{"formula": "CHOH adsorbed on Mo(110) precovered with 8.9 Cl per nm²", "case": "1.12 nm² cell", "xc": "RPBE//rev-vdW-DF2", "remark": "the same calculation in rev-vdW-DF2 missed its lab check on clean surfaces; an adsorbed state may be short-lived", "change in adsorption energy relative to the clean surface (positive = weaker binding) [eV]": 1.59}
{"formula": "CH3CH2O adsorbed on Ru(0001) precovered with 1.9 (EtCp) per nm²", "case": "1.59 nm² cell", "xc": "optB88-vdW//rev-vdW-DF2", "remark": "the same calculation in rev-vdW-DF2 missed its lab check on clean surfaces; the clean surface's cell may differ in width", "change in adsorption energy relative to the clean surface (positive = weaker binding) [eV]": 0.09}